Calculated properties

Q: What does LDA give for a Pt_Sc center in wolframite-type ScTaO₄ (1 in 4) (remark: doubtful: it includes the strain energy of another functional's geometry)?
A: The substitution energy is 9.67 eV.

Q: What does WC give for a Pt_Ge center (site 2 of 2) in GeS₂ in Fdd2 (1 in 12) (remark: doubtful: it includes the strain energy of another functional's geometry)?
A: The substitution energy is 2.13 eV.

Q: What does SevenNet-0 (machine-learned potential) give for a Zn_In center in Pd₃InSn₂ in C2/m (1 in 6)?
A: The substitution energy is 0.31 eV.

Q: What does r²SCAN give for a Lu_Hf center in tetragonal perovskite SrHfO₃ (1 in 6)?
A: The substitution energy is 3.30 eV.